Simulation summary

crystal & symmetry & case & functional & volume [Å³/atom] \\
\hline
Ge1 P1 Ru2 Sr1 & No. 107 & - & DFT-r2SCAN & 18.5 \\
C3 Ge4 Pb1 & No. 156 & - & DFT-PBEsol & 16.1 \\
CoIrSi4 & R-3m & - & DFT-HSE06 & 13.7 \\
Ag2 Ge1 Hg1 Te4 & No. 82 & (001)-plane biaxial strain: +1.5% & DFT-PBEsol & 31.5 \\